Simulation summary

Compound	Space group	System	Theory	Remark	Result
CoCrFeO₄	Imma, #74	-	PBE+U	not the ground state	maximum local spin moment 4.224 Bohr magnetons
Ta₄As₃P	C2, #5	neutral vacant tantalum site (VTa) (site 2 of 3), pure-element reservoirs, 32-atom supercell	DFT-PBE	-	E_form 3.10 eV